First-principles data

compound & system & method & remark & result \\
\hline
surface-hydroxylated m-HfO$_{2}$($\bar{1}$11) (2.3 OH_t and 2.3 OH_br per nm²) & C atom (bonded to 3 H and N; one of 3 alike) of intact adsorbed NMe3, coverage 0.76 per nm² & PBEsol ΔSCF on r²SCAN+rVV10 geometries & its lab check passed, but had no case like this & C 1s XPS peak position on a binding-energy scale zeroed at the adsorbate-free surface's vacuum level and calibrated with one measured line 290.43 eV \\
clean (0001) surface of ruthenium & C atom (in CH3S; bonded to 3 H and S) of reacted MeSH (split into CH3S (on Ru) and H (on Ru)), coverage 0.99 per nm² & PBEsol ΔSCF on r²SCAN+rVV10 geometries & its lab check passed, but had no case like this; other products may be lower & E$_{B}$(C 1s) (E$_{F}$ = 0, calibrated to one experimental line) 284.85 eV \\
Ir(111) with a quarter monolayer of O adsorbed at fcc hollows in a (2×2) pattern & C atom (bonded to H and 2 C, and to Ir of the surface; one of 4 alike) of intact adsorbed aniline, coverage 0.98 per nm² & RPBE ΔSCF on r²SCAN+rVV10 geometries & its lab check passed, but had no case like this; a bond of the surface opens & E$_{B}$(C 1s) (E$_{F}$ = 0, calibrated to one experimental line) 284.38 eV \\
OH/H-terminated Si(100)-(2×1) (one of each per dimer, all OH on the same side of the dimer row) & C atom (in CHF2; bonded to H and 2 F, and to O of the surface) of reacted CF2 (turned into CHF2 (with H from the slab, on O)), coverage 0.85 per nm² & r²SCAN ΔSCF on r²SCAN+rVV10 geometries & other products may be lower; less sure, as electrons probably drifted into a level that the hole pulls down & C 1s XPS peak position on a binding-energy scale zeroed at the adsorbate-free surface's vacuum level and calibrated with one measured line 295.39 eV \\
hydroxyl-terminated α-Al$_{2}$O$_{3}$(0001) at a bridging OH coverage of 15.3 nm⁻² & C atom (bonded to 2 H, and to O of the surface) of intact adsorbed CH2, coverage 0.73 per nm² & PBEsol ΔSCF on r²SCAN+rVV10 geometries & at best metastable, as a reacted form is lower & C 1s XPS peak position on a binding-energy scale zeroed at the adsorbate-free surface's vacuum level and calibrated with one measured line 288.55 eV \\
bare (10$\bar{1}$0)-oriented β-Si$_{3}$N$_{4}$ surface & C atom (in CH3Al; bonded to 3 H and Al) of reacted AlMe2Cl (split into CH3Al (on N), CH3 (on Si) and Cl (on Si)), coverage 0.76 per nm² & HSE06 ΔSCF on r²SCAN+rVV10 geometries & its lab check passed, but had no case like this; other products may be lower & C 1s XPS peak position on a binding-energy scale zeroed at the adsorbate-free surface's vacuum level and calibrated with one measured line 289.62 eV \\
bare W(110) & C atom (bonded to H, 2 C and Ru; C-C 1.41 to 1.43 Å, C-Ru 2.32 Å; one of 2 alike) of intact adsorbed Ru(EtCp)2, coverage 0.88 per nm² & PBEsol ΔSCF on r²SCAN+rVV10 geometries & its lab check passed, but had no case like this; partly dissociated, with a bond stretched by over 18% & E$_{B}$(C 1s) (E$_{F}$ = 0, calibrated to one experimental line) 284.64 eV \\
gaseous bis(acetylacetonato)tin (Sn(acac)2) & C atom (bonded to 3 H and C; one of 4 alike), isolated molecule & PBEsol ΔSCF on r²SCAN+rVV10 geometries & - & C 1s BE (vs. E$_{vac}$, one-point calibration to experiment) 290.54 eV; C 1s binding energy shift relative to C bonded to 4 H in gas-phase CH$_{4}$ -0.30 eV \\
pristine surface of amorphous InGaZnO$_{4}$ & C atom (in C5HF6O2; bonded to H and 2 C) of reacted hexafluoroacetylacetone (enol) (split into C5HF6O2 (on In and Zn) and H (on O)), coverage 0.86 per nm² & HSE06 ΔSCF on r²SCAN+rVV10 geometries & its lab check passed, but had no case like this; one small patch, and a learned potential made the glass; other products may be lower & C 1s XPS peak position on a binding-energy scale zeroed at the adsorbate-free surface's vacuum level and calibrated with one measured line 291.10 eV \\
α-cristobalite SiO$_{2}$(101) surface with 4.9 single silanol groups per nm² & C atom (in C3H7AlO; bonded to H, O and 2 C) of the adsorbed product of the step O-AlMe(OiPr)* + H → O-Al(OiPr)* + CH4 (earlier: AlMe2(OiPr) monomer binds at O-H and loses Me as CH4), coverage 0.61 per nm² & HSE06 ΔSCF on r²SCAN+rVV10 geometries & its lab check passed, but had no case like this; the product may have lower forms & C 1s XPS peak position on a binding-energy scale zeroed at the adsorbate-free surface's vacuum level and calibrated with one measured line 291.81 eV \\
clean (110) surface of NiAl & C atom (in C3NiO3; bonded to O and Ni, and to Ni of the surface; one of 2 alike) of reacted Ni(CO)4 (split into C3NiO3 (on Al and Ni) and CO (on Ni)), coverage 1.08 per nm² & RPBE ΔSCF on r²SCAN+rVV10 geometries & its lab check passed, but had no case like this; other products may be lower & E$_{B}$(C 1s) (E$_{F}$ = 0, calibrated to one experimental line) 285.72 eV \\
bare CoSi2(111), ending in a Si-Co-Si trilayer & C atom (bonded to 2 O and C) of intact adsorbed EtCOOH, coverage 0.91 per nm² & r²SCAN ΔSCF on r²SCAN+rVV10 geometries & its lab check passed, but had no case like this; at best metastable, as a reacted form is lower & E$_{B}$(C 1s) (E$_{F}$ = 0, calibrated to one experimental line) 287.64 eV \\
hydroxylated wurtzite ZnO(0001) surface with 5.6 OH per nm² in bridge sites & C atom (in C2H5Zn; bonded to 3 H and C) of the adsorbed product of the step O-H* + ZnEt2 → O-ZnEt* + C2H6, coverage 0.92 per nm² & r²SCAN ΔSCF on r²SCAN+rVV10 geometries & its lab check passed, but had no case like this; the slab has an unscreened polarization field; the slab's own field lowers the top's lines by roughly 0.2 eV against the substrate's; the product may have lower forms & C 1s XPS peak position on a binding-energy scale zeroed at the adsorbate-free surface's vacuum level and calibrated with one measured line 288.21 eV \\
4H-SiC(0001) with each outermost Si capped by one OH & surface C atom (bonded to O and 3 Si; 2.2 Å below the adsorbate-free surface's top heavy atom) beside reacted F2 (split into F (on Si) and HF (with H from the slab, with no bond to the surface)), coverage 1.02 per nm² & PBEsol ΔSCF on r²SCAN+rVV10 geometries & an idealized termination; other products may be lower & C 1s XPS peak position on a binding-energy scale zeroed at the adsorbate-free surface's vacuum level and calibrated with one measured line 289.22 eV; C 1s binding energy shift relative to the substrate peak 1.36 eV \\
clean (111) surface of copper & C atom (bonded to 2 H and C, and to Cu of the surface; one of 2 alike) of intact adsorbed C2H4, coverage 1.14 per nm² & RPBE ΔSCF on r²SCAN+rVV10 geometries & - & E$_{B}$(C 1s) (E$_{F}$ = 0, calibrated to one experimental line) 283.99 eV \\
bare β-Ga2O3(010) & C atom (in C2H5S; bonded to 3 H and C) of reacted EtSH (split into C2H5S (on Ga) and H (on O)), coverage 0.73 per nm² & r²SCAN ΔSCF on r²SCAN+rVV10 geometries & its lab check passed, but had no case like this; the surface is metastable, as it has a lower form; other products may be lower & C 1s XPS peak position on a binding-energy scale zeroed at the adsorbate-free surface's vacuum level and calibrated with one measured line 290.67 eV \\
clean (111) surface of rhodium & C atom (bonded to H and 2 C, and to Rh of the surface; one of 2 alike) of intact adsorbed pyrrole, coverage 1.01 per nm² & RPBE ΔSCF on r²SCAN+rVV10 geometries & its lab check passed, but had no case like this & E$_{B}$(C 1s) (E$_{F}$ = 0, calibrated to one experimental line) 284.49 eV \\
gaseous (N,N'-diisopropylacetamidinato)copper dimer ([Cu(iPr-amd)]2) & C atom (bonded to 3 H and C; C-C 1.53 Å; one of 8 alike), isolated molecule & RPBE ΔSCF on r²SCAN+rVV10 geometries & its lab check passed, but lacked some of these elements & C 1s BE (vs. E$_{vac}$, one-point calibration to experiment) 289.84 eV; C 1s binding energy shift relative to C bonded to 4 H in gas-phase CH$_{4}$ -1.00 eV \\
clean NiSi(010) (Pnma setting, b the shortest axis) & C atom (in C3H9Si; bonded to 3 H and Si; one of 3 alike) of reacted SiMe3Cl (split into C3H9Si (on Si) and Cl (on Si)), coverage 0.89 per nm² & RPBE ΔSCF on r²SCAN+rVV10 geometries & its lab check passed, but had no case like this; the thin slab distorts; the surface is metastable, as it has a lower form; other products may be lower & E$_{B}$(C 1s) (E$_{F}$ = 0, calibrated to one experimental line) 283.66 eV \\
pristine C54 TiSi$_{2}$(001) & C atom (bonded to 3 H and C; C-C 1.50 Å) of intact adsorbed acetylacetone (enol), coverage 0.64 per nm² & r²SCAN ΔSCF on r²SCAN+rVV10 geometries & its lab check passed, but had no case like this; the thin slab distorts; the surface is metastable, as it has a lower form; the hole is probably overscreened in this small cell; a charge-transfer final state, so the main line may lie higher & E$_{B}$(C 1s) (E$_{F}$ = 0, calibrated to one experimental line) 285.72 eV \\
clean (110) surface of RuAl & C atom (in C2H7NSi; bonded to 3 H and N; one of 2 alike) of reacted SiH3(NMe2) (split into C2H7NSi (on Al and Ru) and 2 × H (on Ru)), coverage 1.00 per nm² & PBEsol ΔSCF on r²SCAN+rVV10 geometries & its lab check passed, but had no case like this; other products may be lower & E$_{B}$(C 1s) (E$_{F}$ = 0, calibrated to one experimental line) 285.23 eV \\
gaseous benzaldehyde & C atom (bonded to H, O and C), isolated molecule & r²SCAN ΔSCF on r²SCAN+rVV10 geometries & - & C 1s BE (vs. E$_{vac}$, one-point calibration to experiment) 293.03 eV; C 1s binding energy shift relative to C bonded to 4 H in gas-phase CH$_{4}$ 2.19 eV; initial-state C 1s chemical shift referenced to C bonded to 4 H atoms in the free CH$_{4}$ molecule 3.05 eV; final-state component ΔE$_{final}$ of the C 1s shift from C bonded to 4 H in CH$_{4}$ gas -0.86 eV \\
gaseous (3-dimethylaminopropyl)dimethylindium (InMe2(dmp)) & C atom (bonded to 2 H and 2 C), isolated molecule & HSE06 ΔSCF on r²SCAN+rVV10 geometries & its lab check passed, but lacked some of these elements & C 1s BE (vs. E$_{vac}$, one-point calibration to experiment) 290.38 eV; C 1s binding energy shift relative to C bonded to 4 H in gas-phase CH$_{4}$ -0.46 eV \\
clean Si$_{0.5}$Ge$_{0.5}$(100)-p(2×2) with buckled dimers & C atom (bonded to H and 2 C) of intact adsorbed hexafluoroacetylacetone (enol), coverage 0.82 per nm² & PBEsol ΔSCF on r²SCAN+rVV10 geometries & its lab check passed, but had no case like this; one random arrangement of the alloy; less sure, as electrons probably drifted into a level that the hole pulls down & C 1s XPS peak position on a binding-energy scale zeroed at the adsorbate-free surface's vacuum level and calibrated with one measured line 289.54 eV \\
adsorbate-free cubic-phase TaN(100) with structural distortion & C atom (in C2H6N; bonded to 3 H and N; one of 2 alike) of reacted SiMe3(NMe2) (split into C3H9Si (on N) and C2H6N (on Ta)), coverage 0.65 per nm² & RPBE ΔSCF on r²SCAN+rVV10 geometries & its lab check passed, but had no case like this; the thin slab distorts; the surface is metastable, as it has a lower form; the slab is probably too thin, so it may be 0.4 eV off; other products may be lower & E$_{B}$(C 1s) (E$_{F}$ = 0, calibrated to one experimental line) 285.89 eV \\
O(2×1)/Mo(110) with threefold-hollow adsorption at θ_O = 0.5 & C atom (in C4H9S; bonded to 2 H, C and S) of reacted BuSH (split into C4H9S (on Mo) and H (on Mo)), coverage 0.89 per nm² & r²SCAN ΔSCF on r²SCAN+rVV10 geometries & its lab check passed, but had no case like this; other products may be lower & E$_{B}$(C 1s) (E$_{F}$ = 0, calibrated to one experimental line) 284.63 eV \\